bulk rock salt (Fm-3m) ZnO | one-shot HSE06 on r2SCAN+rVV10 orbitals and geometries (remark: not checked against measurements) | energy referenced to the bulk hexagonal wurtzite (P63mc) crystal: 256.7 meV per cation